formula & case & functional & remark & log10 r (r in s⁻¹ per free site) from the gas phase at 1 Torr, 25 °C & log10 r (r in s⁻¹ per free site) from the gas phase at 1 Torr, 250 °C & log10 r (r in s⁻¹ per free site) from the gas phase at 1 Torr, 600 °C & log10 k$_{ads}$→TS (s⁻¹) at 25 °C, adsorbed state as reactant & log10 k$_{ads}$→TS (s⁻¹) at 250 °C, adsorbed state as reactant \\
\hline
dimer-reconstructed Si(100)-(2×1) surface with each dimer atom capped by one F & etch step (*Ge)2SiF2 + HF(g) → (*Ge)SiF3 + *GeH (HF breaking the Si-Ge back bond; once the site has reacted with 1 F2; Ge in place of three of the site's Si neighbours), A = 1.18 nm² per surface cell & transition-state theory on HSE06-D3(BJ)//r2SCAN+rVV10 & r2SCAN+rVV10 missed its lab check on barriers & -15.2 & -7.7 & -3.6 & -9.0 & -0.1 \\